Computed values

clean CuO(111), reaction Cu(Me2amd)* + H(Me2amd)(g) → Cu(Me2amd)2* + H* (on O) (Me2amd = N,N'-dimethylacetamidinate) at a top Cu atom (originally bonded to 3 O), 1.39 nm² cell; HSE06-D3(BJ)//r²SCAN+rVV10 (remark: not checked against measurements; a state may be metastable; crowded by its periodic images; r2SCAN+rVV10 distorts this crystal's cell); reaction energy of the ligand's uptake -0.64 eV
ligand substitution in water ([Au(C2O4)(H2O)2]⁺ + C2O4²⁻ ⇄ [Au(C2O4)2]⁻ + 2 H2O), ligand, in any protonation state: oxalate; r²SCAN-D4/SMD//B3LYP-D4 with no outer waters (remark: the same calculation in ωB97M-V/SMD missed its lab check; the method's mean absolute error on like measurements is 10.1 log units); log10 of the binding constant at 25 °C 30.3